DFT results

Ca3LaPb8 [P-4m2] by DFT (PBE) → density of states within about 0.4 eV of the Fermi energy 0.644 states/eV per atom
orthorhombic MoHf3N4 [Pmn21, #31] by LAK → density of states within about 0.4 eV of the Fermi energy 0.346 states/eV per atom
Mn2PtCdSb2 [Pm] by DFT (PBE) → density of states within about 0.4 eV of the Fermi energy 0.370 states/eV per atom, max. atomic spin moment ms 3.905 μ_B
tetragonal VO2 [I4/mmm, #139], uniaxial strain ∥ [001]: +3% by DFT (PBEsol) → density of states within about 0.4 eV of the Fermi energy 0.477 states/eV per atom, electron spin polarization in an energy window around EF 55.10 %, max. atomic spin moment ms 0.715 μ_B, strain energy per atom 2.980 meV/atom, uniaxial stress (+ tensile, − compressive) 1.465 GPa
Co3Au3O8 [R32] by DFT (PBE) → density of states within about 0.4 eV of the Fermi energy 0.757 states/eV per atom, electron spin polarization in an energy window around EF -69.39 %, max. atomic spin moment ms 1.296 μ_B
rhombohedral Ga6As [R-3m, #166] by DFT (PBEsol) → density of states within about 0.4 eV of the Fermi energy 0.310 states/eV per atom
hexagonal MoW2TaS8 [P-6m2, #187], under biaxial strain of -1% in the (0001) plane by r2SCAN+rVV10 → density of states within about 0.4 eV of the Fermi energy 0.167 states/eV per atom
monoclinic ZrHf6N7 [C2/m, #12] by LAK → density of states within about 0.4 eV of the Fermi energy 0.296 states/eV per atom
trigonal Sc3B5N8 [P3m1, #156] by PBE+D3(BJ) → density of states within about 0.4 eV of the Fermi energy 0.280 states/eV per atom
orthorhombic SnMo3S8 [Pmm2, #25], under biaxial strain of +2.4% in the (010) plane by PBE+D3(BJ) (remark: doubtful: the average over energy may be far from the value at the Fermi level itself, and can even change the other way) → density of states within about 0.4 eV of the Fermi energy 0.224 states/eV per atom
monoclinic Nb2AsP [Cm, #8], uniaxial strain ∥ [001]: -2% by DFT (PBEsol) → density of states within about 0.4 eV of the Fermi energy 0.264 states/eV per atom, strain energy per atom 4.654 meV/atom, uniaxial stress (+ tensile, − compressive) -4.569 GPa
hexagonal NbTaC2 [P-6, #174] by DFT (PBE) → density of states within about 0.4 eV of the Fermi energy 0.521 states/eV per atom
monoclinic Nb5TaC2N4 [C2/m, #12], under biaxial strain of +0.8% in the (010) plane by DFT (PBE) → density of states within about 0.4 eV of the Fermi energy 0.382 states/eV per atom, strain energy per atom 2.306 meV/atom, average in-plane stress (tensile positive) 4.273 GPa
hexagonal AlNbTiC [P-6m2, #187], P-6m2-ordered, unlike-pair fraction 33% by optB88-vdW → density of states within about 0.4 eV of the Fermi energy 0.350 states/eV per atom, energy relative to the ordered P-3m1 structure -23.46 meV/atom
orthorhombic CoTiSi [Pnma, #62], uniaxial strain ∥ [010]: +3% by rSCAN → density of states within about 0.4 eV of the Fermi energy 0.777 states/eV per atom
monoclinic Ge7C [C2/m, #12], under biaxial strain of +1.5% in the (001) plane by DFT (PBEsol) → density of states within about 0.4 eV of the Fermi energy 0.130 states/eV per atom, strain energy per atom 4.511 meV/atom, average in-plane stress (tensile positive) 2.452 GPa